First-principles data

The (110) surface plane of HfZrAuAg (#99) (4.9 Å thick layer) was studied in HSEsol, where its theoretical bandgap equals 0.00 eV.

Within LAK, substitutional magnesium on the gold site in Au<sub>3</sub>TaSe<sub>4</sub> (#215) (site fraction 1/12) is found to have a theoretical largest spacing between adjacent energy levels near the Fermi level of 0.591 eV and a theoretical highest occupied to lowest unoccupied eigenvalue gap of 0.000 eV.

Within DFT-LDA, K<sub>2</sub>InGaTe<sub>4</sub> (#82) (remark: doubtful: it relaxed to a cell whose proportions differ from the given one's by over 8%) is found to have a theoretical bandgap of 1.11 eV.

Substitutional titanium on the manganese site (5-fold site) in manganese(II) nitride (Mn<sub>3</sub>N<sub>2</sub>) (#123) (site fraction 1/24) was studied in GGA-PBEsol, where its substitution energy equals -2.56 eV.

Neutral antisite tungsten on the hafnium sublattice (site 2 of 3) in Hf<sub>3</sub>W<sub>3</sub>C<sub>4</sub>Si<sub>2</sub> (#156) (48-atom supercell) was studied in r²SCAN+SOC (remark: doubtful: the cells may differ in a second way, such as a distortion that only some of them made, so their differences needn't come from the stated change), where its mean density of states in a window of roughly ±0.4 eV centred on E<sub>F</sub> equals 0.359 states/eV per atom.

Within r²SCAN, the (100) surface plane of bismuth trifluoride (BiF<sub>3</sub>) (#62) (6.5 Å thick layer) is found to have an electron affinity (EA) of 2.69 eV.

Within r²SCAN, a neutral missing palladium atom in FeCoPdNi (#99) (32-atom supercell) is found to have a mean density of states in a window of roughly ±0.4 eV centred on E<sub>F</sub> of 0.768 states/eV per atom, a spin polarization around the Fermi energy of -64.45 %, a M<sub>tot</sub> per cell of 47.39 μ_B and a max. atomic spin moment m<sub>s</sub> of 3.037 μ_B.

A two-dimensional structure of PtSSe (#164) (thickness of 2 layers) was studied in rev-vdW-DF2, where its electron affinity (EA) equals 5.30 eV.